Computed values

Experimentally, BaCeO3 (Pnma) has a formation enthalpy of -1686.5 kJ/mol (298.15 K, calorimetry). We ran the RPA on formation and cohesion (on r2SCAN's orbitals) on rhombohedral barium cerium oxide in R-3c and found that its RPA formation energy is -3.40 eV per atom.
When baddeleyite-type scandium oxide fluoride is calculated with the RPA on formation and cohesion (on r2SCAN's orbitals), the RPA formation energy is -4.03 eV per atom and the E_coh (RPA) is 6.40 eV per atom.
When Ruddlesden-Popper Sr2HfO4 in I4/mmm is calculated with the RPA on formation and cohesion (on r2SCAN's orbitals), the RPA formation energy is -3.46 eV per atom and the E_coh (RPA) is 6.20 eV per atom.
When Re2Ru3Ir7 in Amm2 is calculated with the RPA on formation and cohesion (on r2SCAN's orbitals), the RPA formation energy is -0.16 eV per atom and the E_coh (RPA) is 7.34 eV per atom.